DFT results

W₃Nb₄ (space group R3m) / PET-OMat-S (machine-learned potential) / V/N 17.9 Å³/atom
LiCrTiO₄ (space group Imma), +0.8% biaxial strain parallel to (010) / rigid-ion Morse (force field) / V/N 10.7 Å³/atom
WSSe (space group R3m), at 3 GPa / PBE+D3(BJ) / V/N 17.7 Å³/atom
WMoN₂ (space group Cc), +1.5% biaxial strain parallel to (010) / MACE-MPA-0 (machine-learned potential) (remark: doubtful) / V/N 10.1 Å³/atom